Computed values

* surface reaction Rh(acac)2(ads) + H(ads) → Rh(acac)(ads) + Hacac(ads) on Rh(100), Hacac: acetylacetone (enol), acac: acetylacetonate: r²SCAN+rVV10//rev-vdW-DF2 (remark: the same calculation in rev-vdW-DF2 missed its lab check; the saddle is only one stage's, and another may be higher; DFT didn't follow the whole path) activation energy E$_a$ (reference: reactants adsorbed separately) 1.28 eV
* the reaction Ru(dmbd)(CO)3* + O* → Ru(dmbd)(CO)2* + CO2* on Ru(10-15), dmbd: 2,3-dimethylbutadiene: r²SCAN+rVV10//rev-vdW-DF2 (remark: the same calculation in rev-vdW-DF2 missed its lab check; the barrier may be far too high, as the path may not begin at the reactant's lowest pose; only an estimate, as no saddle converged) activation energy E$_a$ (reference: reactants adsorbed separately) 1.55 eV